First-principles data

hybrid DFT (HSE06) gives a neutral Ba vacancy in Ba2Pd4SnSb3 (space group P-4m2) (30-atom cell) a DOS within ~0.4 eV of EF of 0.438 states/eV per atom.